DFT results

When Ga replacing Al at the Σ7 (321)[1̄11] symmetrical tilt grain boundary in face-centred cubic Al (one Ga atom per 0.30 nm² of GB area, tension normal to the GB at 0 K, lateral lattice parameters fixed, 52-site bicrystal, minimum width 4.9 Å, GB spacing 14 Å) is calculated with RPBE (remark: not checked against measurements; the boundary with Ga rearranged before its highest stress; too small to tell from the scatter between runs), the segregation-induced change in ideal GB tensile strength relative to the clean GB is -9.4 %. When the Σ = 5 (310) symmetric tilt boundary about [001] in fcc copper decorated with substitutional cobalt (one Co atom per 0.20 nm² of GB area, tension normal to the GB at 0 K, lateral lattice parameters fixed, 40-site bicrystal, minimum width 3.6 Å, GB spacing 12 Å) is calculated with RPBE (remark: not checked against measurements; less sure, as a step didn't converge; the boundary with Co gave way in part first, so it may depend much on the loading steps; too small to tell from the scatter between runs), the segregation-induced change in ideal GB tensile strength relative to the clean GB is 5.3 %.